We ran PBEsol on orthorhombic osmium diboride (Pmmn, no. 59) (biaxial ε_∥ = -1%, (001) plane) and found that its electronic DOS in a window of about ±0.2 eV centered on the Fermi energy is 0.200 states/eV per atom, its free-carrier plasma energy averaged over all directions is 4.747 eV, its orientation-averaged ρλ product is 14.31 10⁻¹⁶ Ω m², its strain energy per atom is 3.999 meV/atom and its average in-plane stress (tensile positive) is -7.317 GPa.

We ran PET-OMat-S (machine-learned potential) on TiAgCu4 (F-43m, no. 216) and found that its minimum optical phonon frequency ω_min at the Γ point (imaginary modes negative) is 89.40 cm-1.

We ran MACE-MPA-0 (machine-learned potential) on Ti2Co3NiAl6 (I4mm, no. 107) and found that its V/N is 13.2 Å^3/atom.

When Si7C (I-42m, no. 121) (5 GPa) is calculated with PBEsol, the calculated minimum direct energy gap is 0.188 eV.